DFT results

Q: What does ωB97X-D3(BJ) give for the first-order saddle point for MoOF4 + (CH3)2NNH2 -> MoO(CH3N(CH3)NH)F3 + HF in the gas phase (protolysis step) (on the S = 0 spin surface)?
A: The Mo-F distance (breaking bond) is 2.27 Å, the Mo-F Mayer bond order (breaking bond) is 0.36, the H-N distance (breaking bond) is 1.24 Å, the H-N Mayer bond order (breaking bond) is 0.47, the Mo-N distance (forming bond) is 2.11 Å and the Mo-N Mayer bond order (forming bond) is 1.18.

Task: estimate the ωB97X-D3(BJ) result for the first-order saddle point for MoOF4 + (CH3)3CNH2 -> MoO((CH3)3CNH)F3 + HF in the gas phase (protolysis step) (on the S = 0 spin surface).
Answer: Mo-F distance (breaking bond) 2.40 Å, Mo-F Mayer bond order (breaking bond) 0.33, H-N distance (breaking bond) 1.44 Å, H-N Mayer bond order (breaking bond) 0.26, Mo-N distance (forming bond) 2.06 Å and Mo-N Mayer bond order (forming bond) 0.83